HgW₈ (I4/mmm); HSE06; formation energy 0.34 eV per atom
HgPb₇Te₈ (Pmmm); PBEsol; formation energy -0.31 eV per atom
Nb₄GeSn₃ (P4̄3m); PBEsol+DMFT; calculated energy band gap 0.00 eV
AlGaInP₃ (P6₃mc); GAM; calculated minimum direct energy gap 1.503 eV
ZnMg₃Ge₂O₈ (R3̄m); HSE06+BSE; refractive index n at 589 nm with electron-hole interaction 1.859
CaKSb (P4/nmm); PBEsol; lowest zone-centre optic mode frequency (negative when imaginary) 52.23 cm-1; average electronic part of the relative permittivity 6.252; strong optical absorption onset E_onset at 10 μm⁻¹ 2.002 eV; R(589 nm) 33.13 %; refractive index n (λ = 589 nm) 3.608; k (589 nm) 0.590
wolframite-type TaScO₄, +1.5% (010) biaxial strain; HSE06; calculated energy band gap 5.64 eV
Cd3ZnS2Te2 (P3m1), at 6 GPa; WC (remark: doubtful: the gap is so narrow that the bands may be crossed or inverted); calculated minimum direct energy gap 0.080 eV
InCuBe₂S₄ (I4̄2m), lattice parameters set to Be₂CuGaS₄ values; GW (G₀W₀@PBEsol); calculated minimum direct energy gap 2.893 eV
Cu₅Fe₄ (I4/mmm); PBEsol+DMFT; largest lasting magnetic moment of any d shell in the paramagnetic regime 1.988 Bohr magnetons; largest instantaneous d-shell magnetic moment 2.433 Bohr magnetons
Sc₂LaNSe₂ (P3̄m1); mBEEF; formation energy -1.72 eV per atom
SnAg₂Se₃ (Imm2); HSE06 (remark: doubtful: it includes the strain energy of another functional's geometry); formation energy -0.32 eV per atom